Within r²SCAN+D3(BJ)-ATM, Ti substituting for Nb in Cs2AgNbSe4 (Fddd) (1 in 4) is found to have a largest atomic spin magnetic moment of 0.111 Bohr magnetons.

Within GGA-PBEsol, Fe3Ni2Pd3 (Cmmm) is found to have a density of states N(E) averaged over approximately EF ± 0.4 eV of 0.842 states/eV per atom, a spin polarization ratio near the Fermi energy of -55.93 %, a largest atomic spin magnetic moment of 2.932 Bohr magnetons, a MCA energy (positive for easy-axis anisotropy) of 0.003 meV per atom, a magnetocrystalline anisotropy energy density (positive for an easy axis) of 0.040 MJ/m³ and an orbital moment m_orb of the most strongly magnetic element of 0.056 Bohr magnetons.

YZr5In6 (Immm) was studied in SevenNet-l3i5 (machine-learned potential), where its volume per atom equals 22.9 Å3/atom.

The (110) facet of chrome carbide (Cmcm) (5.3 Å thick film) was studied in r2SCAN meta-GGA, where its density of states N(E) averaged over approximately EF ± 0.2 eV equals 0.713 states/eV per atom.

Au substituting for Cu in Mg4CuO5 (I4/mmm) (1 in 5) was studied in GGA-PBEsol (remark: doubtful), where its substitution energy equals 2.40 eV.

The (100) surface of CuTa2O6 (P-1) (10.9 Å film) was studied in HSE06 hybrid DFT (remark: not the ground state), where its calculated bandgap energy equals 3.34 eV. Measurements on bulk CuTa2O6 (phase not stated) find a band gap of 2.4 eV (approximate).

Within DFT-LDA, the (100) facet of TlAsSe3 (P21) (19.1 Å thick film) is found to have a VBM depth below vacuum of 4.93 eV.

Y substituting for Ce (Y_Ce) in CeFe2P2 (I4/mmm) (1 out of 5) was studied in HSE06 hybrid DFT (remark: doubtful: it includes the strain energy of another functional's geometry), where its substitution energy equals -0.03 eV.

Within HSEsol, Nb2Mo3 (R-3m) is found to have a density of states N(E) averaged over approximately EF ± 0.2 eV of 0.428 states/eV per atom.

Sb substituting for S (Sb_S) in rhombohedral beta-CuCNS (1 out of 8) was studied in r²SCAN+D3(BJ), where its substitution energy equals 2.04 eV.

The (10-10) facet of TiNb2Ru3 (P-3m1) (3.8 Å thick film) was studied in vdW-DF3-opt2 (remark: doubtful), where its density of states N(E) averaged over approximately EF ± 0.2 eV equals 0.933 states/eV per atom.

The (10-10) surface of Zr6CuTe2 (P-62m) (13.1 Å film) was studied in HSE06 hybrid DFT (remark: doubtful: it includes the strain energy of another functional's geometry), where its specific surface energy equals 1.47 J/m².